| Crystal | Space group | Functional | SOC-induced valence-band spin splitting [meV] | Coefficient α of the SOC-induced valence-band spin splitting [eV Å] | Spin-orbit-induced spin splitting in the conduction band [meV] | Conduction-band spin-splitting coefficient α [eV Å] |
|---|---|---|---|---|---|---|
| orthorhombic NaCdVO₄ | Cmcm | r2SCAN+SOC | 0.00 | 0.00 | 0.00 | 0.00 |